{"compound": "α-Al2O3", "system": "oxygen interstitial neighboring an yttrium-for-aluminum substitution, charge -1, spin 1/2, about C1 symmetry, nucleus: O with 4 Al at 1.85 to 1.98 Å, 2.23 Å from the atom with the most spin", "method": "HSE06", "remark": "this charge is never the stable one", "net p-electron spin within the atom's projector augmented-wave sphere [electrons]": 0.027}
{"compound": "rutile GeO2", "space_group": "P42/mnm", "system": "Tc on Ge's site, charge +1, spin 1, about C2h symmetry, nucleus: O with 1 Tc at 1.91 Å and 2 Ge at 1.91 Å, 1.91 Å from the atom with the most spin, mean of 2 alike", "method": "HSE06", "remark": "the ground state is unsure", "net p-electron spin within the atom's projector augmented-wave sphere [electrons]": -0.016}
{"compound": "monoclinic ZrO2", "space_group": "P21/c, #14", "system": "cobalt-for-zirconium substitution, charge -1, spin 2, about C1 symmetry, nucleus: O with 1 Co at 1.95 Å and 2 Zr at 2.08 to 2.14 Å, 1.95 Å from the atom with the most spin", "method": "HSE06", "net p-electron spin within the atom's projector augmented-wave sphere [electrons]": 0.134}
{"compound": "tetragonal ZrSiO4", "space_group": "I41/amd, #141", "system": "lanthanum-for-zirconium substitution neighboring a lanthanum-for-zirconium substitution, charge +2, spin 2, about C2 symmetry, nucleus: O with 1 Si at 1.60 Å, 1 Zr at 2.15 Å and 1 La at 2.46 Å, 2.4 Å from the atom with the most spin, mean of 2 alike", "method": "HSE06", "remark": "the defect's images may have set the spin's place", "net p-electron spin within the atom's projector augmented-wave sphere [electrons]": 0.095}
{"compound": "B4 ZnO", "system": "sulfur-for-oxygen substitution neighboring a nitrogen-for-oxygen substitution, charge 0, spin 1/2, about Cs symmetry, nucleus: O with 4 Zn at 1.97 to 1.99 Å, 3.13 Å from the atom with the most spin, mean of 2 alike", "method": "HSE06", "net p-electron spin within the atom's projector augmented-wave sphere [electrons]": 0.025}
{"compound": "MgO", "space_group": "Fm-3m", "system": "Li on Mg's site next to N on O's site, charge +1, spin 1/2, about C1 symmetry, nucleus: O with 1 N at 1.44 Å, 1 Li at 1.92 Å and 3 Mg at 1.99 to 2.28 Å, 1.44 Å from the atom with the most spin", "method": "HSE06", "remark": "this charge is never the stable one", "net p-electron spin within the atom's projector augmented-wave sphere [electrons]": 0.109}
{"compound": "wurtzite AlN", "space_group": "P63mc, #186", "system": "hydrogen at an interstitial site neighboring a magnesium-for-aluminum substitution, charge +1, spin 1/2, about Cs symmetry, nucleus: N with 3 Al at 1.85 to 1.88 Å and 1 Mg at 1.98 Å, 3.29 Å from the atom with the most spin, mean of 2 alike", "method": "HSE06", "net p-electron spin within the atom's projector augmented-wave sphere [electrons]": 0.043}
{"compound": "ordered Hf0.5Zr0.5O2", "space_group": "Pc, #7", "system": "lanthanum-for-hafnium substitution neighboring a fluorine-for-oxygen substitution, polar orthorhombic phase, Hf and Zr in alternate (001) planes, charge +1, spin 1/2, on the O site with 1 Hf and 2 Zr at a mean 2.11 Å, about C1 symmetry, nucleus: O with 2 Hf at 2.03 to 2.15 Å and 1 Zr at 2.16 Å, 4.55 Å from the atom with the most spin", "method": "HSE06", "remark": "a lower, rearranged state exists", "net p-electron spin within the atom's projector augmented-wave sphere [electrons]": 0.018}